Calculated properties

amorphous phase of In-Ga-Zn-O with 5:1:6 cation stoichiometry, O atom (neighbours In at 2.05 Å (which has 5 O), In at 2.07 Å (6 O), In at 2.08 Å (5 O)), defect-free, quenched sample 5, 1 eV broadening, energy scale calibrated to ZnO's measured peak / r2SCAN with a full core hole (remark: not checked against measurements; a learned potential made the glass) / peak cross-section of the O K-edge absorption (1st of 4 peaks): 0.81 Mb / peak cross-section of the O K-edge absorption (2nd of 4 peaks): 0.73 Mb / peak cross-section of the O K-edge absorption (3rd of 4 peaks): 0.66 Mb / peak cross-section of the O K-edge absorption (4th of 4 peaks): 0.67 Mb